Calculated properties

1. RhPt3O8 (space group P2/m): MACE-MPA-0 (machine-learned potential) mean atomic volume 11 Å3/atom
2. BaLaO6RuSr (space group R3), -4.5% biaxial strain parallel to (0001): SevenNet-l3i5+D3(BJ) (machine-learned potential) strain energy Es 20.39 meV atom⁻¹, mean in-plane stress σ∥ (positive = tensile) -4.611 GPa
3. PTO (space group Amm2): SevenNet-0 (machine-learned potential) wavenumber of the lowest-lying optical phonon at the Brillouin zone centre (negative if imaginary) 53.51 cm-1
4. AgNi3 (space group Cmmm): GGA-PBEsol formation enthalpy 0.2 eV atom⁻¹